Calculations on tetragonal YbPdPtPb [#123] (SL with (m, n) = (1, 1)) with DFT-r2SCAN (remark: doubtful: two programs disagree under PBEsol) yield a density of states within about 0.4 eV of the Fermi level of 0.359 states/eV per atom.
Calculations on trigonal TaTi [#164] (SL with (m, n) = (4, 4)) with vdW-DF-C09 yield a density of states within about 0.4 eV of the Fermi level of 1.326 states/eV per atom.
Calculations on TiSeS [R3m] (2 + 2 superlattice) with DFT (LDA) yield a density of states within about 0.4 eV of the Fermi level of 0.339 states/eV per atom.
Calculations on tetragonal Hf4MnFe3 [#123] with BLYP (remark: doubtful: the average over energy may be far from the value at the Fermi level itself, and can even change the other way) yield a density of states within about 0.4 eV of the Fermi level of 0.645 states/eV per atom.
With DFT-r2SCAN, we obtain for orthorhombic La2Co2Si3Ge3 [#31] (SL with (m, n) = (2, 2)) a density of states within about 0.4 eV of the Fermi level of 0.353 states/eV per atom.
With DFT-r2SCAN, we obtain for tetragonal Zn2VSe2S2 [#81] (SL with (m, n) = (2, 2)) a density of states within about 0.4 eV of the Fermi level of 0.257 states/eV per atom, a spin polarisation near the Fermi level of 99.50 % and a largest spin moment on one atom of 1.228 μB.
With DFT-PBEsol, we obtain for hexagonal Ti2ON [#189] (SL with (m, n) = (2, 2)) a density of states within about 0.4 eV of the Fermi level of 0.500 states/eV per atom.
With DFT-r2SCAN, we obtain for orthorhombic TaRh [#51] a density of states within about 0.4 eV of the Fermi level of 0.842 states/eV per atom.
With DFT-r2SCAN, we obtain for orthorhombic ZrHfCrSe [#51] (SL with (m, n) = (2, 2)) a density of states within about 0.4 eV of the Fermi level of 0.614 states/eV per atom, a spin polarisation near the Fermi level of 9.65 % and a largest spin moment on one atom of 3.443 μB.
Calculations on tetragonal Ta2W [#123] with r2SCAN+D3(BJ)-ATM yield a density of states within about 0.4 eV of the Fermi level of 0.893 states/eV per atom.
With optB88-vdW, we obtain for tetragonal TaNbRu2Co2Al2 [#115] (SL with (m, n) = (2, 2)) a density of states within about 0.4 eV of the Fermi level of 0.644 states/eV per atom, a spin polarisation near the Fermi level of 36.01 % and a largest spin moment on one atom of 0.830 μB.
Calculations on HfFeZn2Ag2 [P-4m2] (2 + 2 superlattice) with DFT-r2SCAN yield a density of states within about 0.4 eV of the Fermi level of 0.455 states/eV per atom, a spin polarisation near the Fermi level of -48.65 %, a shear modulus (Hill average) of 50.79 GPa, a Young's modulus (Hill average) of 132.6 GPa, a largest spin moment on one atom of 2.973 μB and a Poisson's ratio (Hill average) of 0.305.
With DFT-HSE06, we obtain for A15 trichromium silicide a density of states within about 0.4 eV of the Fermi level of 0.449 states/eV per atom.
Calculations on monoclinic Y2Si3Ge3 [#12] (SL with (m, n) = (2, 2)) with DFT-r2SCAN yield a density of states within about 0.4 eV of the Fermi level of 0.315 states/eV per atom.
Calculations on trigonal NbWIr6 [#164] (SL with (m, n) = (2, 2)) with WC yield a density of states within about 0.4 eV of the Fermi level of 0.488 states/eV per atom.
Calculations on rhombohedral NbWB4 [#166] (SL with (m, n) = (2, 2)) with DFT-r2SCAN yield a density of states within about 0.4 eV of the Fermi level of 0.247 states/eV per atom.
Calculations on cubic Nb6TlIn [#200] (SL with (m, n) = (1, 1)) with LAK yield a density of states within about 0.4 eV of the Fermi level of 1.281 states/eV per atom.
Calculations on Zr2Ta2Pt4SiGe3 [Pm] (1 + 1 superlattice) with DFT-r2SCAN yield a density of states within about 0.4 eV of the Fermi level of 0.455 states/eV per atom.
Calculations on hexagonal Nb2SiC [#194] with DFT-PBEsol yield a density of states within about 0.4 eV of the Fermi level of 0.383 states/eV per atom.
With WC, we obtain for rhombohedral ZnAsP [#160] a density of states within about 0.4 eV of the Fermi level of 0.312 states/eV per atom.
With DFT-PBEsol, we obtain for tetragonal MoCr5Al2 [#115] a density of states within about 0.4 eV of the Fermi level of 0.654 states/eV per atom.
With DFT-HSE06, we obtain for orthorhombic NiB (nickel monoboride) [#63] a density of states within about 0.4 eV of the Fermi level of 0.196 states/eV per atom, a shear modulus (Hill average) of 123.2 GPa, a Young's modulus (Hill average) of 322.4 GPa, a Poisson's ratio (Hill average) of 0.309, a longitudinal speed of sound in a polycrystal of 7.771 km/s and a transverse speed of sound in a polycrystal of 4.088 km/s.
Calculations on La2CoNi [P-3m1] (1 + 1 superlattice) with DFT-HSE06 yield a density of states within about 0.4 eV of the Fermi level of 0.490 states/eV per atom.
Calculations on trigonal TiNbCoNiCu2 [#156] (SL with (m, n) = (1, 1)) with BEEF-vdW yield a density of states within about 0.4 eV of the Fermi level of 0.899 states/eV per atom.